When KWO3F (space group P-6) is calculated with DFT-r2SCAN, the bulk modulus K is 31 GPa. We ran DFT-r2SCAN on MgSc2O4 (space group Fd-3m) and found that its self-trapped hole (STH) binding energy is 0.44 eV and its self-trapped hole level depth is 1.57 eV. When CdNiHf2O7 (space group Cmcm) is calculated with DFT-r2SCAN, the magnetization M is 0.00 Bohr magnetons per atom. We ran DFT-PBEsol on MgMo3N4 (space group P63mc) and found that its elastic shear modulus is 186 GPa and its Young modulus is 460 GPa. When Ba2Bi3SbO12 (space group P-31m) is calculated with DFT-HSE06, the calculated E_g is 2.99 eV. When the (20-1) surface of Ag11Be2Al11Te24 (space group C2) is calculated with DFT-r2SCAN, the specific surface energy is 0.33 J/m². We ran DFT-HSE06 on PbPtCl4 (space group Cmc21) and found that its calculated E_g is 3.03 eV. When Zr4W3Re5(01-12) surface (space group R-3m) is calculated with DFT-PBEsol, the specific surface energy is 3.15 J/m².